Computed values

We ran r2SCAN on Hf6CN2(10-10) in P-31m and found that its electron work function is 3.30 eV. When the (51-1) surface of NbW2Mo8 in C2/m is calculated with r2SCAN, the electron work function is 4.53 eV. We ran r2SCAN on MgTi3N4(2 0 1) in Cmmm and found that its electron work function is 2.78 eV. We ran r2SCAN on the (110) surface of Fe5AlSi4 in P4/mmm (no spin) and found that its electron work function is 4.89 eV.